Task: estimate the PBEsol on rescaled r2SCAN geometries result for a free-standing 0.43 nm diameter [001] nanowire of titanium silicide (TiSi2) (Fddd, orthorhombic) (a < b < c setting, 9 atoms per wire unit cell, composition Ti3Si6) (remark: not checked against measurements; partly reconstructed from the ideal cut).
Answer: energy per atom relative to the bulk crystal at 0 K 1.685 eV/atom and excess energy normalized by the nominal surface area at 0 K 2.11 J m⁻²